Calculated properties

Task: estimate the DFT (r2SCAN) result for the hydrogen-oxygen pair (H_i–O_F) in fluorite CaF2 (charge 0, atom: Ca with 7 F at 2.32 to 2.43 Å, 1 H at 2.33 Å and 1 O at 2.40 Å, 2.3 Å from the defect).
Answer: net Bader charge on Ca in the ground state 1.67 e and Δq_Bader(Ca) relative to the pristine bulk -0.02 e